First-principles data

r2SCAN+rVV10 gives tetragonal Nb2Mn in I4/mcm, no. 140 a volume of 16.2 Å^3/atom.